Simulation summary

Pb2Zn2S3Te in Amm2; HSE; average volume per atom: 28.0 A^3/atom
BeCd3S4 in P-43m; GGA-PBEsol; Poisson's ratio (Voigt–Reuss–Hill average): 0.342; vL (polycrystal): 4.720 km/s; transverse wave speed cT in a polycrystalline solid: 2.312 km/s; Debye characteristic temperature from elastic data: 277.4 K
CoPt4Ni3 in I4/mmm, at 4.5 GPa; optPBE-vdW; DOS within ~0.2 eV of EF: 1.407 states/eV per atom; spin polarization near the Fermi level: -52.94 %; largest single-site spin moment (m_max): 1.828 Bohr magnetons
Ge5Si2C7 in R3m; rev-vdW-DF2; average volume per atom: 12.1 A^3/atom
HfW4Si3C8 in P3m1, +3% biaxial strain in the (0001) plane; GGA-PBEsol; calculated electronic band gap: 0.00 eV
PdTe2Br6 in P-1, 6 GPa; rVV10; average volume per atom: 27.2 A^3/atom
Sn5Ge10Pb in P3m1, (0001)-plane biaxial strain: -2%; r²SCAN; a: 4.173 Å; c-axis lattice parameter: 28.44 Å; density ρ: 5.910 g/cc; mean nearest-neighbour (NN) spacing: 2.545 Å; minimum first-shell distance around Ge: 2.437 Å; longest Ge–X distance (X = first-shell neighbor): 2.749 Å
moncheite (platinum ditelluride), (0001)-plane biaxial strain: +2%; OFR2; DOS within ~0.2 eV of EF: 0.418 states/eV per atom; Fermi velocity averaged over the Fermi surface: 5.139 10⁵ m/s; strain energy per atom: 9.947 meV/atom; avg. in-plane stress (+ = tension): 3.203 GPa
CSe2 in P42/mnm; rVV10; mh* (harmonic average over directions): 1.323 m_e
Pb3SiO5 in I4/mcm; HSE; calculated electronic band gap: 2.72 eV
SrRhAg2F8 in I-4m2, at 4 GPa; GGA-PBEsol; net magnetization: 0.08 Bohr magnetons per atom
1T-hafnium ditelluride; LDA (VWN); DOS within ~0.2 eV of EF: 0.287 states/eV per atom; Fermi velocity averaged over the Fermi surface: 4.265 10⁵ m/s
CuCo3Nb2 in R-3m, (10-10)-plane biaxial strain: +2%; HSE; DOS within ~0.2 eV of EF: 0.599 states/eV per atom; strain energy per atom: 13.50 meV/atom; avg. in-plane stress (+ = tension): 8.316 GPa
CuEr2O4 in I4/mmm; rMS-RPBEl; net magnetization: 0.85 Bohr magnetons per atom
Sn2WS6 in C2/m; rev-vdW-DF2; average volume per atom: 22.4 A^3/atom
alpha-PbO2-type tin dioxide, uniaxial strain ∥ [001]: -2.4%; HSE; strong-absorption onset (α = 10 μm⁻¹): 5.231 eV; R at 589 nm: 9.614 %; refractive index at 589 nm: 1.899; imaginary part of the refractive index at 589 nm: 0.000; refractive index at 193 nm: 2.136; imaginary part of the refractive index at 193 nm: 0.296 [experiment: unstrained SnO2 (P42/mnm): refractive index 2 (mean index)]
C6H4F8N2O6 in P-1; vdW-DF3-opt2 (remark: doubtful); electron effective mass: 8.79 m_e
Pd3Rh in Pmmn; MACE-MPA-0 (machine-learned potential); average volume per atom: 15.2 A^3/atom
Sr3Al2Sn4 in C2/m; PET-OMat-S (machine-learned potential); heat of formation: -0.46 eV atom⁻¹
MnFePd3Ni3 in C2/m; GGA-PBEsol; bulk modulus B: 199 GPa
YSeS in Cm; SCAN+rVV10 (remark: doubtful: it includes the strain energy of another functional's geometry); heat of formation: -1.92 eV atom⁻¹
PbInPt in P4/nmm; HSE12+SOC; calculated electronic band gap: 0.00 eV
ordered Cd0.2Hg0.8S in I-4; HSE; calculated minimum direct band gap: 0.718 eV
Co3Si in P6_3/mmc, uniaxial strain ∥ [1-100]: -1.5%; r²SCAN; average Poisson strain: 0.395 %